First-principles data

orthorhombic SnHgPbZnS4 in No. 25
functional: DFT-r2SCAN
mean bond length at the Zn site for 6-fold coordination: 2.711 Å

monoclinic V4Ni5ZnO16 in No. 12
functional: DFT-HSE06
mean bond length at the Zn site for 6-fold coordination: 2.096 Å
mean bond length at the Ni site for 6-fold coordination: 2.067 Å